crystal & space group & case & theory & remark & ΔE$_f$ [eV atom⁻¹] & expt. \\
\hline
rhombohedral Al$_3$Ga$_4$P$_7$ & R3m & - & DFT-PBE & - & -0.51 & - \\
orthorhombic GaIn$_2$P$_2$As & Imm2 & - & DFT-PBEsol & - & -0.23 & - \\
NaAlGe & P4/nmm & - & DFT-r2SCAN & - & -0.27 & - \\
rhombohedral GeBi$_2$Se$_4$ & R3m & isolated sheet, 1L nanosheet & PET-OMat-S (machine-learned potential) & doubtful: it includes the strain energy of another functional's geometry & -0.30 & - \\
rhombohedral W$_2$MoN$_3$ & R32 & - & DFT (LDA) & doubtful: it includes the strain energy of another functional's geometry & -0.84 & - \\
CuBiS2 & Pnma & - & DFT (LDA) & doubtful: it includes the strain energy of another functional's geometry & -0.37 & formation enthalpy = -138.2 kJ/mol (298 K, EMF) \\
monoclinic Sn$_3$Ge$_4$C$_3$ & Cm & - & LAK & doubtful: it includes the strain energy of another functional's geometry & 0.66 & - \\
hexagonal Mn$_4$ZrHf & P6$_3$mc & - & DFT-PBEsol & - & -0.27 & - \\
trigonal TiSiC$_2$ & P3m1 & - & revPBE & doubtful: it includes the strain energy of another functional's geometry & -0.18 & - \\
monoclinic ZrHf$_4$Se$_{10}$ & C2/m & - & rev-vdW-DF2 & - & -1.35 & - \\
orthorhombic nickel monosilicide (NiSi) & Pmmn & - & DFT-PBE & doubtful: it includes the strain energy of another functional's geometry & -0.43 & NiSi (Pnma): formation enthalpy = -20.6 kcal/mol, or -0.447 eV/atom (298 K) \\
PtNiCoSi₆ & No. 44 & - & DFT-r2SCAN & doubtful: it includes the strain energy of another functional's geometry & -0.42 & - \\